Computed values

| Crystal | System | Theory | Remark | Reaction energy (final less initial state) [eV] |
|---|---|---|---|---|
| regular Zn–O bond near the interface between amorphous InGaZn4O7 and amorphous HfO2 on top of it | 0.2 Å into the amorphous HfO2 from interface 1, total charge 0, reaction: among the atoms of Zn-O + HF, a step that breaks Zn-O, Zn-O, Hf-O, Hf-F, Hf-O, Hf-O, Hf-F, Hf-O and O-H and forms Ga-O, Hf-O, Hf-O, Hf-O, Hf-F, Hf-F and O-H | HSE06 hybrid DFT | one path at one site in one model; not checked against measurements | 0.37 |
| trivalent silicon defect bonded to three oxygen atoms near the SiO2/Si(001) interface in model 2 | 2.6 Å into the amorphous SiO2 from interface 1, total charge 0, reaction: among the atoms of Si• + HCl, a step that breaks H-Cl and Si-H and forms Si-H and Si-Cl | HISS | one path at one site in one model; the dangling bond's spin starts on another atom; not checked against measurements | 0.23 |